According to HSE06 on r²SCAN geometries, a Zn atom (bonded to 6 O; 3.46 Å from the defect) at an O vacancy (charge +2; the missing O was bonded to 2 In and 2 Ga; nearest metals Ga at 2.0 Å, Ga at 2.3 Å, In at 2.5 Å, In at 2.5 Å and Ga at 3.0 Å) in a-InGaZnO4 obtained at a quenching rate of 3 K ps⁻¹ (remark: such values missed their lab check; a learned potential made the glass) has a ⁶⁷Zn quadrupole coupling constant (C_Q) of 10.1 MHz.